Calculated properties

Si0.5Ge0.5(100)-(2×1), with one H on each dimer atom, then modified (added HCl: 3.3 per nm²), recoil ejection of GeH2 from the surface, kick along the outward normal to the group GeH2 as a whole, which has 2 Ge-Ge bonds to the surface and whose Ge lies 3.37 Å below the highest atom, 1.22 nm² cell at 0 K, one trajectory after a recoil of 5.147 eV
functional: r2SCAN molecular dynamics
out-of-plane translational kinetic energy of the GeH2 group at time 249.87 fs: 0.34 eV
out-of-plane translational kinetic energy of the GeH2 group at time 304.87 fs: 0.35 eV
out-of-plane translational kinetic energy of the GeH2 group at time 355.47 fs: 0.37 eV
out-of-plane translational kinetic energy of the GeH2 group at time 406.07 fs: 0.38 eV